Computed values

[HSE06] ordered Hg0.5Zn0.5S0.5Te0.5 [P3m1, no. 156], -0.75% biaxial strain in the (0001) plane: theoretical smallest direct gap = 0.574 eV
[PBE0] tungsten molybdenum silicide W2MoSi6 [C222, no. 21]: theoretical smallest direct gap = 1.716 eV
[GW (G0W0 from PBE)] BC2N [Pmm2]: theoretical smallest direct gap = 3.328 eV
[HSE06@PBE] Sr2ZrHfO6 [P4mm]: theoretical smallest direct gap = 5.727 eV